First-principles data

compound; symmetry; case; method; E_CBM − E_SS (lowest unoccupied surface state) [eV]; scalar surface stress ½ Tr f (positive if tensile) [N/m]
(1 1 0)-oriented Sr5As2OS surface; P4/mmm; top layer half a layer of Sr, then Sr3As2OS; r²SCAN+rVV10; 0.25; 0.8
Bi2(SeO3)2(SeO4); C2/c; (3 1 0) surface plane, top layer Bi, then BiO3; r²SCAN; 0.26; 0.2
(1 0 0)-oriented cubic GaP surface; -; top layer half a layer of Ga, then P; r²SCAN; 0.60; -0.1
(1 0 1)-oriented chalcopyrite ZnGeSb2 surface; -; top layer half a layer of Sb, then Zn, Sb and Ge; r²SCAN+rVV10; 0.15; 1.3
(1 1 0)-oriented anti-Ruddlesden-Popper Sr4P2O surface; I4/mmm; top layer half a layer of Sr, then Sr2P2O; r²SCAN+rVV10; 0.33; 0.5
delafossite YCuO2; R-3m; (01-15) surface, ending in half a plane of Cu over YO2; r²SCAN; 0.95; 1.0
(1 1 0)-oriented Cu2SiS3 surface; Cmc21; top layer CuSiS2, then Cu2S2; r²SCAN; 0.12; 0.0
(1 0 1)-oriented scheelite LuNbO4 surface; -; top layer O, then Lu; r²SCAN; 0.11; 2.0
(0 1 1)-oriented alpha-Cu3V2O8 surface; P-1; top layer Cu, then O; r²SCAN; 0.60; -1.3
NaAg3O2; Ibam; (011) surface, ending in half a plane of Na over O; r²SCAN; 0.26; 1.1
C22H18CuLu2N2O18; P-1; (01-2) surface, ending in 2 H over H (out of HO), half a plane of C, O (out of HO), O and C3H; r²SCAN+rVV10; 0.20; 0.1
lanthanum aluminum chromium sulfide (La3AlCrS7); P21; (0 0 1) surface plane, top layer S, then S and La; r²SCAN; 0.16; 1.8